Computed values

D022 VAl3 (I4/mmm), at 6 GPa; GGA-PBEsol (remark: doubtful); near-Fermi-level density of states (DOS, window half-width ≈ 0.2 eV): 0.191 states/eV per atom
phi-AgIn2 (I4/mcm), +1% biaxial strain in the (001) plane, other dimensions held; GGA-PBEsol; near-Fermi-level density of states (DOS, window half-width ≈ 0.2 eV): 0.407 states/eV per atom; direction-averaged ωp: 8.023 eV; free-carrier plasma energy in the ab plane: 8.122 eV; c-axis Drude plasma frequency: 7.821 eV; directionally averaged resistivity–mean free path product: 9.559 10⁻¹⁶ Ω m²; bulk resistivity × MFP, basal plane: 9.496 10⁻¹⁶ Ω m²